DFT results

| crystal | case | method | remark | overall reaction energy per atom removed [eV] |
|---|---|---|---|---|
| (01-12) surface of GaF₃ with one extra GaF₃ unit | reaction Ga* + 3 F* + Zn(C2H5)2(g) → GaF2(C2H5)(g) + ZnF(C2H5)(g) at the added Ga atom (originally bonded to 6 F), 2.01 nm² cell | HSE06-D3(BJ)//r²SCAN+rVV10 | r2SCAN+rVV10 missed its lab check on which materials etch | 1.77 |
| MgF₂(110) | reaction Mg* + 2 F* + H(Me2amd)(g) → Mg vacancy + MgF(Me2amd)(g) + HF(g) (Me2amd = N,N'-dimethylacetamidinate) at a top Mg atom (originally bonded to 5 F), 1.58 nm² cell | HSE06-D3(BJ)//r²SCAN+rVV10 | r2SCAN+rVV10 missed its lab check on which materials etch | 5.82 |